First-principles data

(101) tetragonal Hg2SnSiP4 surface (I-4, No. 82), top layer half a plane of P, then Hg, P and Sn, from the bulk band edges / r2SCAN / valence band maximum below the vacuum level 4.87 eV
(100) orthorhombic Cu2ZnSnSe2S2 surface (Fmm2, No. 42), top layer Cu2S2, then ZnSnSe2, from the bulk band edges / HSE06 / valence band maximum below the vacuum level 6.03 eV
(011) triclinic CuMoF6 surface (P-1, No. 2), top layer half a plane of Cu, then F, from the bulk band edges / r2SCAN+U / valence band maximum below the vacuum level 7.43 eV
cubic terbium nitride (TbN) (Fm-3m, No. 225), (210) facet, top layer TbN, then TbN, from the bulk band edges / HSE06 (remark: 4f levels left out) / valence band maximum below the vacuum level 3.65 eV
tetragonal rubidium tetrachloromanganate(II) (Rb2MnCl4) (I4/mmm, No. 139), (110) facet, top layer half a plane of Cl, then Rb2MnCl2, from the bulk band edges / HSE06 / valence band maximum below the vacuum level 7.33 eV
(110) orthorhombic SnGeSe2 surface (Pmc21, No. 26), top layer Se, then Se and SnGe, from the bulk band edges / r2SCAN+rVV10 / valence band maximum below the vacuum level 5.23 eV
orthorhombic zirconium tungsten phosphate (Zr2WO4(PO4)2) (Pbcn, No. 60), (100) facet, top layer O, then O, O and P, from the bulk band edges / r2SCAN / valence band maximum below the vacuum level 8.49 eV
(010) wurtz-stannite AgCd2GaSe4 surface, top layer Se, then Ag, from the bulk band edges / HSE06 / valence band maximum below the vacuum level 6.36 eV